With r²SCAN+rVV10, we obtain for held-flat layered hexagonal Zn0.67Mg0.33O with S on the anion site at 8.33% occupancy (stress-free, one quasi-random Zn32Mg16O44S4 cell) (remark: not checked against measurements) a total energy difference with respect to the wurtzite phase of 95.3 meV per formula unit.
With r2SCAN, we obtain for Na at an interstitial site next to a substitutional Au atom in elemental silicon (net spin 1 μB at charge +1 and 0 μB at charge 0) (remark: the spin is unsure) a configuration-coordinate difference ΔQ between the q = +1 and q = 0 equilibrium geometries of 1.53 amu^½ Å and a largest atom displacement on changing charge state, +1/0 of 0.10 Å.
With HSE06, we obtain for migration of the Ti interstitial in zircon-type hafnium(IV) silicate (path: the lowest for long-range travel along one line, charge +4) (remark: depends on the cell's size; not checked against measurements) a barrier height for migration of 1.13 eV.
Calculations on a C atom (bonded to 3 H and C; one of 2 alike) of intact adsorbed Ru(EtCp)2 on bare Cu2O(111) (coverage 0.81 per nm²) with r²SCAN ΔSCF on r²SCAN+rVV10 geometries (remark: not checked against measurements; another termination may be more stable; the surface is metastable, as it has a lower form) yield a core-level C 1s binding-energy shift (relative to C bonded to 3 H and C in gaseous Ru(EtCp)2) of -0.32 eV, an initial-state part of the C 1s shift (relative to C bonded to 3 H and C in gaseous Ru(EtCp)2) of 1.05 eV and a final-state (screening) part of the C 1s shift (relative to C bonded to 3 H and C in gaseous Ru(EtCp)2) of -1.37 eV.
Calculations on the aqueous cleavage of the Hf-O bond of Hf(OH)3-OY(OH)2(H2O) (a cluster model of doped or mixed HfO2) by F⁻ (3 further explicit waters, etchant at 1 mol/L, a path on which the metal first binds the new group) with PBE0-D3(BJ)/SMD//B3LYP-D4 (remark: this method missed its lab check; includes the metal's uptake of water; the metal may hold too few waters; forms with a further bridge, which can be much lower, were left out) yield a G(reactant complex) − G(separated reactants) at 25 °C of -65.9 kJ/mol, a G_rel of the 1st TS (forming Hf–F bond, 25 °C, zero at separated reactants) of -29.2 kJ/mol, a Gibbs energy with respect to the infinitely separated reactants of the intermediate with the bond intact and a new group other than water coordinated to the metal at 25 °C of -80.1 kJ/mol, a ΔG‡(TS2) with respect to the separated reactants for Hf–O bond scission at 25 °C of -37.9 kJ/mol and a ΔG(separated reactants → product complex) at 25 °C of -66.4 kJ/mol.
With HSE06, we obtain for Ru at an interstitial site in corundum (aluminium oxide) (charge +1, spin 1/2, about Ci symmetry, nucleus: Ru with 6 O at 2.08 to 2.23 Å and 2 Al at 2.23 to 2.24 Å, part of the defect and with the most spin) a N↑ − N↓ in the atom's Voronoi cell of 0.767 electrons, a s contribution to the site's PAW-sphere spin magnetisation of 0.006 electrons, a spin-up minus spin-down p occupation in the atom's PAW sphere of -0.001 electrons and a d contribution to the site's PAW-sphere spin magnetisation of 0.755 electrons.
Calculations on a free-standing 1.9 nm thick (10-10) film of Pt2Al3 (P-3m1) (16 atomic layers, both faces Al-terminated, 300 K, current along [0001]) with PBEsol + non-self-consistent spin-orbit coupling on rescaled r²SCAN geometries (remark: not checked against measurements) yield a Sharvin conductance per unit width with EF shifted by -0.2 eV of 7.13 G₀/nm, a Sharvin conductance per unit width with EF shifted by -0.1 eV of 6.29 G₀/nm, a Sharvin conductance per unit width with EF shifted by +0.1 eV of 5.43 G₀/nm and a Sharvin conductance per unit width with EF shifted by +0.2 eV of 5.20 G₀/nm.
Calculations on the reaction Ni(acac)2* → Ni(acac)* + acac* on Ni/Si-terminated NiSi(111) precovered with 3.9 CH3 per nm² (1.54 nm² cell, acac: acetylacetonate) with harmonic transition-state theory on rev-vdW-DF2 (remark: this method missed its lab check on clean surfaces' barriers; the path may rise further; a lower path may have been missed; any barrier to entering the layer is left out; only an estimate, as no saddle converged; may be too fast, as any rise to the separated fragments isn't counted; DFT didn't follow the whole path) yield a base-10 logarithm of the reaction probability per incident gas molecule at 300 °C, if not blocked by the layer of 0.0.
Calculations on the ligand transfer F* + AlCl(CH3)2 → Cl* + AlF(CH3)2, which hands Cl to the added Zr atom (originally bonded to 6 F) on β-ZrF4(100) carrying one extra ZrF4 formula unit (1.54 nm² cell) with transition-state theory on ωB97M-V//r²SCAN+rVV10 (remark: r2SCAN+rVV10 missed its lab check on barriers; a higher saddle may lie on the way; a lower path may exist; the products lie above the transition state; the saddle may be that of another motion) yield a log10 of the surface reaction rate constant in s⁻¹ at 150 °C, from the adsorbed state of 7.8, a log10 of the surface reaction rate constant in s⁻¹ at 250 °C, from the adsorbed state of 8.8 and a log10 of the surface reaction rate constant in s⁻¹ at 350 °C, from the adsorbed state of 9.5.
Calculations on the recoil ejection of H from the surface of clean W(110) + 7.1 H/nm² (kick along the outward normal to the H atom, which has 3 H-W bonds to the surface and is outermost, 0.85 nm² cell at 0 K) with r²SCAN molecular dynamics (remark: this method missed its lab check on differences between elements' cohesive energies) yield a min. recoil energy required for ejection of 3.17 eV and a recoil-threshold to frozen-atom-removal energy ratio of 1.01.
Calculations on in-plane B diffusion in the Σ5 (310)/[001] symmetric tilt GB of BCC Mo with r2SCAN (remark: this method missed its lab check) yield an excess energy of B on a substitutional site over the most favorable B configuration there of 2.11 eV and an E(B_i) − E(most stable B state there) of 0.00 eV.
Calculations on a shorted capacitor of tetragonal (P4mm) PbZr0.5Ti0.5O3 (001) between Ru(0001) electrodes (11 cation planes thick, ending in PbO, ordered alloy, hcp Ru strained to fit the film, single domain) with LDA on r²SCAN+rVV10 geometries (remark: the same calculation in HSE06 missed its lab check; an interface reacted) yield an n-type SBH (polarization away from the interface) of 0.60 eV, an n-type Schottky barrier with polarisation pointing towards the interface of 1.16 eV, a p-type Schottky barrier with polarisation pointing away from the interface of 1.73 eV and a hole injection barrier at the electrode to which the polarization points of 1.17 eV.
Calculations on Ca substituting for Ga next to Al substituting for Ga in beta-gallia (C2/m) (charge 0, spin 1/2, on the Ga site with 6 O at a mean 2.00 Å and the Ga site with 6 O at a mean 2.00 Å, about C1 symmetry, nucleus: Ga with 4 O at 1.83 to 1.87 Å, 4.19 Å from the atom with the most spin) with r²SCAN on HSE06 geometries yield an e²qQ/h for ⁶⁹Ga of 14.7 MHz and a N↑ − N↓ in the atom's Voronoi cell of 0.001 electrons.
Calculations on an O atom (neighbours In at 2.12 Å (which has 5 O), In at 2.16 Å (6 O), In at 2.18 Å (5 O), In at 2.24 Å (5 O)) in amorphous In-Zn-O with In:Zn = 2:1 (defect-free, quenched sample 2, 1 eV broadening, energy scale calibrated to ZnO's measured peak) with r²SCAN with half a core hole (remark: not checked against measurements; a learned potential made the glass) yield an O K-edge σ_abs at peak 1 of 3 of 1.41 Mb, an O K-edge XAS peak cross-section (peak 2 of 3) of 0.90 Mb and an O K-edge absorption cross section at the 3rd of 3 peaks of 0.58 Mb.
With r²SCAN+rVV10, we obtain for a Se vacancy–Cl complex near the amorphous HfO2/monolayer WSe2 interface (1.6 Å into the monolayer WSe2 from interface 1) (remark: one site in one model; not checked against measurements) a passivation energy relative to molecular Cl2, EF at mid-gap of single-layer WSe2, negative when exothermic of -2.34 eV and a passivation reaction energy (negative if exothermic) from HCl, releasing 1/2 H2 (Fermi level at mid-gap of monolayer WSe2) of -1.38 eV.
Calculations on a Zn atom (bonded to 4 O at 1.98 to 2.00 Å) in amorphous In-Zn-O with In:Zn = 1:5 (defect-free, quenched sample 3) with HSE06 on r²SCAN geometries (remark: such values missed their lab check; a learned potential made the glass; the sign means little, as η is near 1) yield a ⁶⁷Zn C_Q of 6.6 MHz.
Calculations on the reaction Ni(CO)4 → Ni(CO)3* + CO* (dissociative adsorption) on bare Ta(110) surface (1.23 nm² cell) with rev-vdW-DF2//r²SCAN+rVV10 (remark: not checked against measurements) yield a reactant adsorption energy (negative if bound) of -6.36 eV, an overall reaction energy, from the separated reactants to the product of -5.99 eV and a reaction energy for the lowest-energy site found, from separated reactants to product of -7.24 eV.
With PBEsol on r²SCAN geometries, we obtain for dissolved Be in Mo3Al (Pm-3n) (rich limits set by the pure elements or spontaneous vacancies, ignoring other compounds) (remark: the same calculation in r2SCAN missed its lab check; this route is in doubt) a Q (V_Mo mechanism, equilibrium, Mo-rich, from the most stable site) of 7.27 eV and a Q (V_Mo mechanism, equilibrium, Al-rich, from the most stable site) of 5.67 eV.
Calculations on Ta substituting for Al in aluminium nitride (charge +1, 1 unpaired electron) with r2SCAN (remark: the force constants are rough) yield a force constant k of the Ta–N stretch (2 nearest N atoms) of 12.5 eV/Å², a Ta–N bond-stretching force constant k (3rd closest N atom) of 14.8 eV/Å² and a bond-stretching force constant k between Ta and its 4th closest N atom of 10.9 eV/Å².
Calculations on the transition state for the gas-phase silylation reaction RhCl(PF3)2 + SiHCl3 → Rh(SiCl3)(PF3)2 + HCl (singlet path, step 1 of 2) with ωB97X-D3(BJ) yield a separation of the hydrogen and chlorine atoms between which the reaction forms a bond of 2.88 Å and a Mayer bond order for the hydrogen–chlorine bond established in the course of the reaction of 0.00.
With r2SCAN, we obtain for a regular O atom near the interface of SiO2 on Si0.5Ge0.5(001) strained to Si (0.5 Å into the amorphous SiO2 from interface 1, total charge +1, reaction: H in a bond of the channel → H on the interface's O) (remark: one path at one site in one model; the reactants have a lower arrangement; not checked against measurements) a barrier for the forward reaction of 1.47 eV and a reaction energy (negative = exothermic) of 0.22 eV.
With r2SCAN, we obtain for amorphous MgAl2O4 with one added Co atom (charge 0, mean over cells' lowest sites) (remark: a learned potential made the glass) a QTAIM charge of Co of 0.12 e and a M_tot of 2 μ_B.
With r²SCAN-D4//ωB97X-D3(BJ), we obtain for the product complex of the gas-phase ligand exchange Ir(Me-amd)(CO)2 + Zn(C2H5)2 → Ir(C2H5)(CO)2 + Zn(Me-amd)(C2H5) (singlet; Me-amd: N,N'-dimethylacetamidinate) (remark: not checked against measurements) a H(298 K) − ΣH(free reactants, 298 K) of -129.8 kJ/mol.
Calculations on a C atom (bonded to 3 H and C; 3.4 Å above the adsorbate-free surface's top heavy atom) of intact adsorbed AlEt3 on pristine Co(0001) (coverage 1.19 per nm²) with RPBE ΔSCF on r²SCAN+rVV10 geometries (remark: its lab check passed, but had no case like this; partly dissociated, with a bond stretched by over 18%; at best metastable, as a reacted form is lower) yield a C 1s BE (vs. EF, one-point calibration to experiment) of 284.52 eV.